Calculated properties

When WSc2O6 in P21/c is calculated with r²SCAN, the B0 is 115 GPa.

We ran r²SCAN on GaV2Ti2C3 in P63/mmc and found that its B0 is 214 GPa.